Computed values

Compound, System, Method, Remark, "Migration energy barrier to a distance of 10 Å, referenced to the lowest site [eV]"
extra nickel atom in porous organosilicate glass (SiCOH) with a 2:3 methyl-to-Si ratio, "charge state 0, averaged over cells", PBEsol on r²SCAN geometries, not checked against measurements; the glass is a bond-switching model; a saddle is unconfirmed, 1.40
additional silver atom in the amorphous La₂O₃ matrix, "charge state 0, averaged over cells", r²SCAN+rVV10 on r²SCAN geometries, "not checked against measurements; a learned potential made the glass; the glass settles at the lowest site, which raises the barrier; charge or spin leaves the guest in some cells", 2.08